DFT results

compound	theory	remark	result
CuTe(001) (Pmmn) on Cu2HgSiSe4(010) (Pmn2_1)	r²SCAN+rVV10 with HSE06 band edges	this method failed a lab check: a barrier's change between two metals on one substrate	n-type Schottky barrier 0.43 eV; p-type Schottky barrier 0.61 eV
HfZrO4(001) (P2_1) deposited on Mo(100) (Im-3m)	r²SCAN+rVV10	an idealized interface; this method failed its lab check	reciprocal of the frozen-ion interface capacitance per unit area -1.2 m²/F; extra SiO₂-equivalent thickness with electronic screening only -0.4 Å
Co3Mo on amorphous Al2O3	r2SCAN	a learned potential made the glass	work function of the metal surface exposed by separating the interface 4.286 eV; rigid work of separation 1.758 J/m2
TiW(111) (Fd-3m) [bcc (111)] deposited on ZrSe2(0001) (P-3m1)	r²SCAN+rVV10	-	shortest distance across the interface 2.56 Å; interface dipole Δ -1.81 eV